Simulation summary

C8H13NO2 (P21)
functional: r2SCAN+rVV10 shifted to the HSE06 gap
direct absorption edge (α = 1 μm⁻¹): 5.51 eV
calculated absorption edge offset above E_g: 0.36 eV
direct absorption edge (α = 10 μm⁻¹): 6.93 eV
α at 589 nm (direct transitions only): 0.00 per μm
photovoltaic efficiency limit of a 0.5 μm film from direct optical transitions: 0.0 %